First-principles data

| formula | symmetry | system | functional | remark | result |
|---|---|---|---|---|---|
| Al2AgSe4 | P-42m | - | r²SCAN | - | D(E) averaged from about 0.2 eV below to about 0.2 eV above EF 0.525 states/eV per atom; G_VRH 13.91 GPa; Young's modulus (Voigt–Reuss–Hill average) 37.33 GPa; second-order elastic constant C11 57.51 GPa; second-order elastic constant C12 44.26 GPa; second-order elastic constant C13 25.55 GPa |
| LaAu6Si2 | P4/mmm | +0.8% biaxial strain in the (001) plane | r2SCAN+rVV10 | - | D(E) averaged from about 0.2 eV below to about 0.2 eV above EF 0.366 states/eV per atom; ΔE vs. the undeformed cell 0.296 meV per atom; mean in-plane normal stress in the tension-positive convention 0.349 GPa |
| Sc3AsSeS | Imm2 | biaxially strained by -0.5% in the (001) plane | MS-B86bl | - | D(E) averaged from about 0.2 eV below to about 0.2 eV above EF 0.446 states/eV per atom; ΔE vs. the undeformed cell 0.777 meV per atom; mean in-plane normal stress in the tension-positive convention -0.885 GPa |
| In2CuCo3 | P3m1 | - | GGA-PBEsol | - | D(E) averaged from about 0.2 eV below to about 0.2 eV above EF 1.099 states/eV per atom; DOS spin polarization near EF -65.61 %; highest spin magnetic moment among all atomic sites 1.635 μ_B |
| ZrNiAs | Cmcm | +1.6% biaxial strain in the (001) plane, other dimensions held | rev-vdW-DF2 | - | D(E) averaged from about 0.2 eV below to about 0.2 eV above EF 0.904 states/eV per atom; ΔE vs. the undeformed cell 7.976 meV per atom; mean in-plane normal stress in the tension-positive convention 4.498 GPa |
| AlAgIrNb | P42/mmc | - | LDA | - | D(E) averaged from about 0.2 eV below to about 0.2 eV above EF 0.604 states/eV per atom |
| YPo | Fm-3m | - | r²SCAN | - | D(E) averaged from about 0.2 eV below to about 0.2 eV above EF 0.649 states/eV per atom; ⟨vF⟩ 7.198 10⁵ m/s |
| V2Ti3N4 | C2/m | under 12 GPa pressure | r2SCAN+rVV10 | - | D(E) averaged from about 0.2 eV below to about 0.2 eV above EF 0.253 states/eV per atom |
| PbY2C | P63/mmc | - | MS0 | - | D(E) averaged from about 0.2 eV below to about 0.2 eV above EF 0.351 states/eV per atom |
| Ni2YbGe2 | I4/mmm | +3% strain applied along the [001] axis | r2SCAN+rVV10 | - | D(E) averaged from about 0.2 eV below to about 0.2 eV above EF 0.619 states/eV per atom; ΔE vs. the undeformed cell 4.982 meV per atom; uniaxial normal stress (compression negative) 3.001 GPa |
| Pt2Mg4YSr | Amm2 | -1% strain applied along the [100] axis | BEEF-vdW | - | D(E) averaged from about 0.2 eV below to about 0.2 eV above EF 0.600 states/eV per atom |
| TiCrSiC3 | P3m1 | lattice fixed to that of WTiSiC3 | MS-PBEl | - | D(E) averaged from about 0.2 eV below to about 0.2 eV above EF 0.175 states/eV per atom; DOS spin polarization near EF 99.56 %; highest spin magnetic moment among all atomic sites 2.150 μ_B |
| CuRuMoW | Pmm2 | under 7.5 GPa pressure | LDA | - | D(E) averaged from about 0.2 eV below to about 0.2 eV above EF 0.731 states/eV per atom; ⟨vF⟩ 4.040 10⁵ m/s |
| Ba2NbSnO6 | P4/mmm | - | TPSS | - | D(E) averaged from about 0.2 eV below to about 0.2 eV above EF 0.409 states/eV per atom |
| Pt2AgCuAl6 | P3m1 | - | HSE | - | D(E) averaged from about 0.2 eV below to about 0.2 eV above EF 0.152 states/eV per atom |
| Zr2MoGe6 | C222 | - | r2SCAN+SOC | - | D(E) averaged from about 0.2 eV below to about 0.2 eV above EF 0.264 states/eV per atom |
| GeSi4C | Imm2 | +2.4% uniaxial strain along [010] | r2SCAN+rVV10 | - | D(E) averaged from about 0.2 eV below to about 0.2 eV above EF 0.017 states/eV per atom |
| L12 SnNi3 | - | biaxially strained by +1% in the (001) plane | r²SCAN | doubtful: the average over energy may be far from the value at the Fermi level itself, and can even change the other way | D(E) averaged from about 0.2 eV below to about 0.2 eV above EF 0.677 states/eV per atom |
| Co4RhRu | C2/m | - | r²SCAN | - | D(E) averaged from about 0.2 eV below to about 0.2 eV above EF 0.905 states/eV per atom; DOS spin polarization near EF -53.27 %; highest spin magnetic moment among all atomic sites 2.106 μ_B |
| PbTeS4 | P2/m | - | LDA | - | D(E) averaged from about 0.2 eV below to about 0.2 eV above EF 0.253 states/eV per atom |
| Ni4Pd2FeMn | P4/mmm | biaxially strained by +1% in the (001) plane | GGA-PBEsol | - | D(E) averaged from about 0.2 eV below to about 0.2 eV above EF 0.704 states/eV per atom; DOS spin polarization near EF -39.44 %; highest spin magnetic moment among all atomic sites 3.447 μ_B; ΔE vs. the undeformed cell 1.656 meV per atom; mean in-plane normal stress in the tension-positive convention 2.410 GPa |
| LaRhIn4Si2 | P4/mmm | - | r²SCAN | - | D(E) averaged from about 0.2 eV below to about 0.2 eV above EF 0.291 states/eV per atom; G_VRH 28.52 GPa; Young's modulus (Voigt–Reuss–Hill average) 76.73 GPa; second-order elastic constant C11 108.3 GPa; second-order elastic constant C12 72.63 GPa; second-order elastic constant C13 64.09 GPa |
| Sn2C | Fm-3m | - | MN15-L | - | D(E) averaged from about 0.2 eV below to about 0.2 eV above EF 0.296 states/eV per atom; ⟨vF⟩ 6.996 10⁵ m/s |
| V2CAs2 | R-3m | +1.5% (0001) biaxial strain, out-of-plane dimension fixed | r2SCAN+D3(BJ) | doubtful: the average over energy may be far from the value at the Fermi level itself, and can even change the other way | D(E) averaged from about 0.2 eV below to about 0.2 eV above EF 0.597 states/eV per atom |